compound  space group  system  functional  remark  result
clean (0001) facet of Co  -  MoCl5 adsorbed on a full inhibitor layer of acetic acid (bound by AcOH → C2H3O2* + ½ H2; 6.8 per nm²), 1.47 nm² periodic slab model  optB88-vdW//r2SCAN+rVV10  not checked against measurements; the adsorbed precursor is ionized, so this holds only at about one per cell  adsorption energy of the intact molecule, negative when bound -1.52 eV
cleavage of the Si–O bond in Si(OH)F2-OH by aqueous HF  -  3 additional explicit H₂O, etchant at 1 mol L⁻¹, associative reaction path  r2SCAN-D4/SMD//B3LYP-D4  this method missed its lab check; the vibrations don't confirm a saddle  relative Gibbs energy of TS3 (Si-O scission, 25 °C, separated reactants = 0) 20.3 kJ mol⁻¹
GaN  #186  interstitial magnesium at an undissociated basal-plane screw dislocation, Burgers vector 1/3⟨11-20⟩, line along ⟨11-20⟩, core structure: shuffle set, in the middle of a six-membered ring, one defect per 12.7 Å of line  r²SCAN  this method missed its lab check in Si  binding energy to the dislocation (positive = attractive) at a Fermi level 0.16 eV above the VBM 1.37 eV; binding energy to the dislocation (positive = attractive) at a Fermi level 2.15 eV above the VBM 3.72 eV
free-standing (01-11) film of 2 cation layers cut from hexagonal (P-3m1) La2O3  -  bare slab, Miller indices for a 3.9 × 3.9 × 6.1 Å cell  HSE06 on r2SCAN+rVV10 geometries  this method missed its lab check; the k-mesh can miss a band edge  ionization energy from the bulk VBM averaged over both surfaces 5.84 eV
monoclinic ZrO2  P21/c  interstitial N, charge -1, at a 3-fold site of O, C1 symmetry, local vibrational mode: the only one, mainly a stretch of O-N  HSE06 at r2SCAN's lattice  its lab check passed, but had no case like this; the structure may be metastable in r2SCAN  harmonic vibrational wavenumber 953 cm⁻¹
isolated neutral Mo–Tc diatomic system  -  pair energy minus the sum of the isolated-atom energies, lowest state found  scalar-relativistic CCSD(T)  not checked against measurements  E_int at R = 0.45 Å 3624.3 eV; E_int at R = 0.5 Å 2616.8 eV; E_int at R = 0.6 Å 1478.9 eV; E_int at R = 0.7 Å 880.9 eV; E_int at R = 0.9 Å 304.2 eV; E_int at R = 1 Å 177.8 eV
a-InGaZnO4  -  O atom (bonded to 2 Ga and 1 Zn; 1.69 Å from the defect) at interstitial H (charge -1; as a hydroxyl; nearest metals Zn at 2.4 Å, Zn at 2.4 Å, Zn at 2.5 Å, In at 2.7 Å and Ga at 2.8 Å)  HSE06 on r2SCAN geometries  such values missed their lab check; a learned potential made the glass; metals trap two of the electrons, and in HSE06 such forms are almost never as stable as charge +1; includes a lasting rearrangement of the glass; the sign means little, as η is near 1  electric quadrupole coupling constant C_Q of the O-17 nucleus -3.81 MHz
lone nickel adatom on suspended monolayer graphene with a subnanometre pore of one missing C6 ring, its 6 rim atoms replaced by nitrogen  -  -  RPBE on r2SCAN+rVV10 geometries  the same calculation in r2SCAN+rVV10 missed its lab check  E_ads at the most favorable site, referenced to the isolated atom, positive for binding 3.80 eV; lowest-energy-site energy with respect to an adatom on the pristine monolayer -3.04 eV
w-GaN:Gd with Gd at 8.33% of cation sites  -  (0001) film, εxx = εyy = +2%, single SQS cell (Ga44Gd4N48)  r2SCAN+rVV10  this method missed its lab check  high-frequency dielectric constant perpendicular to the c axis 5.82; ε∞ (E ∥ c) 5.83
gaseous AlF2(NH2)⁻  -  doublet, anion of: amidodifluoroaluminium  ωB97X-D3(BJ)  -  Hirshfeld charge on Al 0.12 e; Hirshfeld charge on each F atom -0.39 e; net Hirshfeld charge on the amido (NH2) group -0.34 e; Hirshfeld spin population on the Al atom 0.81; spin population (Hirshfeld) of each fluorine atom 0.04; spin population of the amido fragment from Hirshfeld analysis 0.10
a shorted capacitor of wurtzite AlN (0001) between TiN(110) electrodes  -  8 cation planes thick, rock-salt TiN strained to fit the film, abrupt single-domain model, at the interface that the polarization points away from  r2SCAN+rVV10  not checked against measurements; the electrode is strained by up to 6.0%  areal density of contacts between nitrogen in the film and titanium in the electrode 10.8 per nm²; shortest contact distance between film N and electrode Ti atoms 1.98 angstrom; avg. contact length, film N to electrode Ti 2.19 angstrom; areal density of contacts between aluminum in the film and titanium in the electrode 16.8 per nm²; shortest contact distance between film Al and electrode Ti atoms 2.70 angstrom; avg. contact length, film Al to electrode Ti 3.04 angstrom
ZB InP  -  Co interstitial defect  DD-RSH-CAM  a lower state may be missing; a further charge may be stable; this method missed its lab check  maximum stable charge state, q_max 2 e; minimum stable charge q_min 0.00 e
amorphous In-Ga-Zn oxide (In:Ga:Zn = 1:2:1)  -  O atom (neighbours Ga at 1.79 Å (which has 4 O), Zn at 1.92 Å (4 O), In at 2.13 Å (5 O); 2.84 Å from the defect) at an O vacancy holding one H (charge +1; as H on metal; the missing O was bonded to 2 In and 1 Ga; nearest metals In at 2.0 Å, In at 2.1 Å, Ga at 3.0 Å, In at 3.3 Å and Zn at 3.3 Å)  HSE06 on r2SCAN geometries  such values missed their lab check; a learned potential made the glass  electric quadrupole coupling constant C_Q of the O-17 nucleus 5.79 MHz; electric field gradient asymmetry parameter 0.18
Σ5 (001) twist grain boundary in rock-salt HfN  -  -  r²SCAN  -  maximum interstitial hole radius (hole center to nearest nucleus) 2.44 angstrom
gaseous GeMe3(OtBu)  -  name: (tert-butoxy)trimethylgermane  binary-encounter-Bethe (BEB) theory on Hartree-Fock orbitals with an ωB97M-V threshold  not checked against measurements  total electron impact ionisation cross-section at 70 eV 23.7 Å²; total electron impact ionisation cross-section at 100 eV 23.2 Å²; total electron impact ionisation cross-section at 200 eV 18.4 Å²; total electron impact ionisation cross-section at 500 eV 10.8 Å²; total electron impact ionisation cross-section at 1000 eV 6.54 Å²
surface reaction N(CH3)2(ads) + N2H4(ads) → HN(CH3)2(ads) + NH2NH(ads) on Mo(321)  -  -  r2SCAN+rVV10//rev-vdW-DF2  not checked against measurements  reaction energy with each species adsorbed separately 0.10 eV
the reaction SiN* → N* + Si* on Si-terminated tetragonal MoSi2(112)  -  -  optB88-vdW//rev-vdW-DF2  not checked against measurements; the surface itself rearranges  reaction energy with each species adsorbed separately 0.10 eV
α-cristobalite SiO2(101) with a single-silanol density of 4.9 nm⁻²  -  band of the O-H stretch of hydrogen-bonded OH bonded to Mo (one mode per cell) at the reacting site after the step O-MoCl4* + H2O → O-MoCl3(OH)* + HCl (earlier: MoCl5 binds at O-H and loses Cl as HCl), slab model with a cell area of 1.6 nm²  r2SCAN+rVV10  not checked against measurements; the product may have lower forms  infrared band strength per cell for out-of-plane polarisation 140 km/mol
Al(N(CH3)2)3 adsorbed on Al-terminated θ-CuAl2(001)  -  -  RPBE//rev-vdW-DF2  the same calculation in rev-vdW-DF2 missed its lab check on binding energies  ΔG of adsorption at 200 °C and a pressure of 10 Pa, harmonic adsorbate model 0.45 eV; ΔG of adsorption at 300 °C and a pressure of 10 Pa, harmonic adsorbate model 0.76 eV; ΔG of adsorption at 400 °C and a pressure of 10 Pa, harmonic adsorbate model 1.06 eV
In-Ga-Zn oxide (amorphous, 1:3:2 metal atomic ratio)  -  Zn atom (neighbours O at 1.96, 1.96, 1.98 and 2.10 Å; H at 1.79 Å; nearest metal Zn at 2.96 Å; 1.79 Å from the defect) at interstitial H (charge 0; as H on metal; nearest metals Zn at 1.8 Å, Ga at 1.9 Å, Ga at 2.8 Å, Ga at 2.8 Å and Zn at 3.1 Å)  HSE06 on r2SCAN geometries  a learned potential made the glass; this form is never the stable one in HSE06  s-orbital spin population in the atom's PAW sphere -0.012 electrons; spin-up minus spin-down p occupancy of the atom's PAW sphere -0.001 electrons; atomic d spin population ρd within the PAW radius 0.056 electrons
freestanding (010)-oriented monoclinic Hf0.5Zr0.5O2 (P21/c) thin film with a thickness of 6 cation layers  -  alternating planes of hafnium and zirconium, uptake of 3 H2O per 27 Å² cell on each face  r2SCAN+rVV10  not checked against measurements; some molecules are loosely bound and turn easily; sensitive to the arrangement of H  cation interlayer relaxation Δd_1,2 vs. bulk (counted from the higher-E_vac surface) 0.3 %; cation interlayer relaxation Δd_2,3 vs. bulk (counted from the higher-E_vac surface) 0.1 %; cation interlayer relaxation Δd_3,4 vs. bulk (counted from the higher-E_vac surface) 0.0 %; cation interlayer relaxation Δd_4,5 vs. bulk (counted from the higher-E_vac surface) 0.1 %; cation interlayer relaxation Δd_5,6 vs. bulk (counted from the higher-E_vac surface) 0.2 %
the gas-phase reaction YCp2(NEtMe) → YCp2 + NEtMe  -  -  ωB97M-V//PBE0-D3(BJ)  not checked against measurements  bond dissociation enthalpy at 298 K 355.7 kJ mol⁻¹; reaction Gibbs free energy at 298 K and 1 bar 295 kJ mol⁻¹; reaction Gibbs free energy at 500 K and 1 bar 252 kJ mol⁻¹; reaction Gibbs free energy at 700 K and 1 bar 211 kJ mol⁻¹
fragmentation of adsorbed SiI3N(CH3)2 into N(CH3)2 and SiI3 adspecies on Si-terminated t-WSi2(112)  -  -  optB88-vdW//rev-vdW-DF2  the same calculation in rev-vdW-DF2 missed its lab check; only an estimate, as no saddle converged; further bonds break past the saddle  activation energy from the adsorbed reactant 0.26 eV; ETS relative to the gas-phase reactant -1.04 eV
amorphous In-Ga-Zn oxide (In:Ga:Zn = 2:1:2)  -  O atom (bonded to 3 In and 1 Zn at 2.04 to 2.23 Å), defect-free, quenched sample 2  HSE06 on r2SCAN geometries  such values missed their lab check; a learned potential made the glass  electric quadrupole coupling constant C_Q of the O-17 nucleus 2.98 MHz